DFT results

## trigonal Al3InN2As2 [P3m1], ordered P3m1 structure with 22% unlike-atom pairs
revPBE+D3(BJ) results
density of states within about 0.4 eV of the Fermi level: 0.094 states/eV per atom

## monoclinic Zr-Co-In compound Zr4Co2In5 [P2/m], -1.5% equibiaxial strain in (001)
GGA-PBE results
volume: 20.3 Å³ per atom

## cubic ordered Ba0.5Sr0.5Ge3 [Fm-3m]
PET-MAD-S 1.6 (machine-learned potential) results
remark: without LO-TO splitting
highest zone-center phonon frequency: 176 cm⁻¹

## rhombohedral potassium platinum palladium fluoride K4PtPdF12 [R-3m]
GGA-PBE results
formation energy: -2.14 eV per atom

## monoclinic zirconium titanium palladium silicide Zr2TiPdSi4 [Pm], +1.2% equibiaxial strain in (010)
PET-OMAD-S (machine-learned potential) results
volume: 16.3 Å³ per atom

## hexagonal RbSr2AsBr2 [P-6m2]
r2SCAN meta-GGA results
lowest optical phonon at the zone centre (negative if imaginary): 40.31 cm⁻¹

## orthorhombic ordered NiGe0.5Si0.5 [Pmn2_1], uniaxial strain ε = +2% along [010]
PW91 results
density of states within about 0.2 eV of the Fermi level: 0.302 states/eV per atom

## monoclinic indium gallium aluminum antimonide In2GaAlSb4 [Pm]
PET-OMat-S (machine-learned potential) results
elastic Debye temperature: 214.6 K